NbNiOs (#63) by r2SCAN+rVV10 → bulk modulus B0 283 GPa
FeB-type thorium monosilicide by RPBE (remark: −1.88 eV on another face) → ΔE_Cl (RPBE) -2.44 eV
Zr3Bi2Te (#63) by r2SCAN+rVV10 → ΔHf -0.7 eV atom⁻¹
Ca2Mg (#62), no spin by r2SCAN+rVV10 → volume 35 Å³/atom
4H-tin diselenide, (0001) surface by HSE06, as a correction to r2SCAN+rVV10 → HSE06 depth of the valence band maximum below the vacuum level 6.25 eV, EA (HSE06) 5.45 eV; vs observed: SnSe2 (P-3m1): electron affinity 5.18 eV (n-type)
NiIrGe2 (#31), (101) surface by RPBE (remark: on the second side of (101), next to Ir and Ni) → DFT-RPBE H2 dissociation barrier starting from the gas-phase molecule 0.29 eV, transition-state energy ETS for dissociative adsorption of H2 with the RPBE functional 0.29 eV, E_ads(dissociated H2, adjacent fragments, RPBE) 0.24 eV
CaPd2Cu3 (#191) by RPBE → ΔE_C (RPBE) 2.89 eV
Cd2Zn2Te3Se (#5), point defect V_Te by the study of a defect in DD-RSH-CAM (with r2SCAN+rVV10's lattice and size correction) → depth of the deepest anion vacancy level from the nearest band edge (DD-RSH-CAM) 1.07 eV, EC − ED (DD-RSH-CAM) 1.13 eV
Mg7CrTa16O48 (Fmmm), (111) surface by DFT-PBEsol → surface energy per unit area 1.3 J/m^2
holmium tantalate (#13) by DFT-HSE06 → ΔHf -3.4 eV atom⁻¹
GeSi3 (#115) by DFT-HSE06 → calculated minimum direct band gap 1.20 eV, calculated SOC-corrected band gap 0.88 eV
NaSrAs (#189) by DFT-r2SCAN → bulk modulus B0 37 GPa